Computed values

- K2NbVS4 in P-6m2: TM (remark: doubtful: the gap is so narrow that the bands may be inverted) electron effective mass m* 0.89 m_0